* zinc-blende aluminum phosphide: r2SCAN meta-GGA stiffness coefficient c11 137 GPa, stiffness coefficient c12 67.0 GPa, stiffness coefficient c44 66.8 GPa
* SrCuP2O7 (P21/c): r2SCAN meta-GGA stiffness coefficient c11 106 GPa, stiffness coefficient c12 54.0 GPa, stiffness coefficient c13 51.9 GPa, stiffness coefficient c22 160 GPa, stiffness coefficient c23 42.8 GPa, stiffness coefficient c33 119 GPa
* Zr2Ru6C (Fm-3m): r2SCAN meta-GGA stiffness coefficient c11 375 GPa, stiffness coefficient c12 203 GPa, stiffness coefficient c44 152 GPa
* AgCuIn2Te4 (I-4): r2SCAN+rVV10 stiffness coefficient c11 62.0 GPa, stiffness coefficient c12 41.3 GPa, stiffness coefficient c13 41.3 GPa, stiffness coefficient c33 62.7 GPa, stiffness coefficient c44 23.6 GPa, stiffness coefficient c66 24.5 GPa
* CaTiV(PO4)3 (Cc): r2SCAN+U stiffness coefficient c44 64.2 GPa, stiffness coefficient c55 53.4 GPa, stiffness coefficient c66 58.3 GPa, stiffness coefficient c15 -2.1 GPa, stiffness coefficient c25 -1.7 GPa, stiffness coefficient c35 -1.4 GPa
* PtRuO4 (Cmmm): r2SCAN meta-GGA stiffness coefficient c11 508 GPa, stiffness coefficient c12 42.7 GPa, stiffness coefficient c13 194 GPa, stiffness coefficient c22 512 GPa, stiffness coefficient c23 178 GPa, stiffness coefficient c33 570 GPa
* C6H7CdI2NO (P-1): r2SCAN+rVV10 stiffness coefficient c24 3.0 GPa, stiffness coefficient c25 -1.2 GPa, stiffness coefficient c26 1.4 GPa, stiffness coefficient c34 -1.3 GPa, stiffness coefficient c35 -1.3 GPa, stiffness coefficient c36 0.2 GPa
* TiMnIrGe (F-43m): r2SCAN meta-GGA stiffness coefficient c11 396 GPa, stiffness coefficient c12 162 GPa, stiffness coefficient c44 119 GPa